Computed values

According to WC, CdB2ZrS3O3 (P1) has a heat of formation of -1.74 eV/atom.
At the rVV10 level, Mg4ZnSn (P4/mmm) shows a D(E) averaged from about 0.2 eV below to about 0.2 eV above E_F of 0.358 states/eV per atom.
According to PBEsol, CuMoTiHf (F-43m) has a compression modulus of 163 GPa.
According to PBEsol, NiVNaAs2 (I-4m2) (remark: without LO-TO splitting) has a highest phonon wavenumber at q = 0 (without LO–TO splitting) of 322 1/cm.
According to r2SCAN, Hg4SnSe4Te (R3m) (remark: doubtful: it includes the strain energy of another functional's geometry) has a heat of formation of -0.18 eV/atom.
According to PET-OMat-S (machine-learned potential), Li2MgZnBi2 (P-4m2) (remark: without LO-TO splitting) has a highest phonon wavenumber at q = 0 (without LO–TO splitting) of 302 1/cm.
At the PBEsol level, Ni3PtGe2Si2 (Amm2) shows a heat of formation of -0.41 eV/atom.
According to PBEsol, CdSnS2 (R-3m) (on the lattice of PbSnS2) has a minimum optical phonon frequency ω_min at the Γ point (imaginary modes negative) of -73.95 1/cm.